Calculated properties

LDA gives a 2D form of SnSSe (P3m1) (4-layer slab) a cleavage energy Ecl of 0.2 J/m2.